DFT results

Within r2SCAN+rVV10, Ca₁₂Bi₄N₃S (Im3̄m) (remark: metallic, and in good metals electrons carry most of the heat) is found to have a ratio of bulk to shear moduli (K/G) of 1.29, a vl of 4.84 km/s, a shear wave velocity of 2.99 km/s, a vm of 3.29 km/s, a TD of 337 K and a theoretical minimum κL of 0.71 W/mK.
Within r2SCAN, Rh2NbIn (P4/mmm) is found to have a bulk modulus B0 of 196 GPa.